Simulation summary

CuInO2(11-20)/WSe2(0001) heterojunction by r2SCAN+rVV10 with HSE06 band edges → VBO (CuInO2 − WSe2) 0.101 eV, CBO (CuInO2 − WSe2) 0.372 eV